## ZrPdHg$_{2}$ [P4/mmm]
HSE06 results
N(E) within ~0.4 eV of E$_{F}$: 0.652 states/eV per atom